Hf6ZnBi2 in No. 189 / TM / electronic density of states near the Fermi level (within about 0.2 eV) 0.431 states/eV per atom
Hf3Sn in No. 223 / DFT (r2SCAN) / electronic density of states near the Fermi level (within about 0.2 eV) 1.112 states/eV per atom
Mn3Co4Al in No. 65 / DFT (r2SCAN) / electronic density of states near the Fermi level (within about 0.2 eV) 0.571 states/eV per atom / spin polarization ratio near the Fermi energy 74.72 % / maximum local spin moment 2.965 μ_B
Sc2Rh4ZnGe in No. 166 / r²SCAN+rVV10 / electronic density of states near the Fermi level (within about 0.2 eV) 0.134 states/eV per atom